Calculated properties

dissociative electron capture by gaseous PCl2Br to give PClBr + Cl⁻ was studied in CCSD(T)//ωB97X-D3(BJ) (remark: not checked against measurements), where its thermochemical threshold energy at 0 K equals -0.34 eV.

Within PBE0-D3(BJ)//ωB97X-D3(BJ), dissociative electron capture by gaseous SiHFCl2 to give SiFCl2 + H⁻ (remark: not checked against measurements) is found to have a thermochemical threshold energy at 0 K of 3.21 eV.

Within r²SCAN+rVV10, the reaction SiH2Cl* + H* → SiH2* + HCl(g) (elimination from an adsorbed fragment; the group's Cl leaves with the other site's H) at two bonded surface atoms (Ge-SiH2Cl and Ge-H) on otherwise H-covered Si(110) (1.25 nm² cell) (remark: not checked against measurements; no saddle was found; the path's product lies well above the lowest) is found to have an activation barrier of 2.86 eV.

A surface O atom (bonded to Si, and to Si of the adsorbate; 0.1 Å above the adsorbate-free surface's top heavy atom) beside the adsorbed product of the step O-SiMe2(NMe2)* + H2O → O-SiMe2(OH)* + HNMe2 (earlier: SiMe2(NMe2)2 binds at O-H and loses NMe2 as HNMe2) on α-cristobalite SiO2(101) with 4.9 single silanols per nm² (coverage 0.61 per nm²) was studied in r²SCAN ΔSCF on r²SCAN+rVV10 geometries (remark: its lab check passed, but had no case like this; the product may have lower forms), where its core-level O 1s binding energy (from the vacuum level of the adsorbate-free surface, calibrated to one measured line) equals 537.62 eV, its core-level O 1s binding-energy shift (relative to the substrate's own line) equals -0.35 eV, its initial-state part of the O 1s shift (relative to the substrate's own line) equals -0.39 eV and its final-state (screening) part of the O 1s shift (relative to the substrate's own line) equals 0.04 eV.